With OFR2, we obtain for orthorhombic NbVO$_5$ (Pmn2$_1$, #31) (remark: doubtful: it includes the strain energy of another functional's geometry) a ΔH$_{mix}$ relative to V$_2$O$_5$ (Pmmn) and Nb$_2$O$_5$ (Pmmn) of 18.65 meV per atom.